Calculated properties

Within HSE06, GeSi$_7$ (space group Cm) (P = 2 GPa) is found to have a theoretical bandgap of 1.12 eV.